Computed values

At the PBE+D3(BJ) level, Zn3Sn5O8 [P4mm] shows a volume of 17.0 Å³/atom.
At the WC level, rock-salt BeTe shows a volume of 18.9 Å³/atom.
According to GGA-PBE, OsSe2 [Pa-3] (remark: doubtful) has a density of states within about 0.4 eV of the Fermi level of 0.081 states/eV per atom.
At the AM05 level, Fe3Co4Ni2Si3 [P-3m1, No. 164] shows a net magnetic moment of 1.10 μB/atom.